Calculated properties

With rVV10, we obtain for zinc on the gold site (Zn_Au) in AuSb2S2 (space group No. 2) (substitution level 1/6) a DOS within ~0.4 eV of E_F of 0.257 states/eV per atom.